At the r²SCAN level, Ba2 F12 Hf1 Zr1 [#21] shows a volume of 14.8 Å³/atom.
According to BEEF-vdW, Ni3 Se4 Tl2 [#69] has a volume of 24.0 Å³/atom.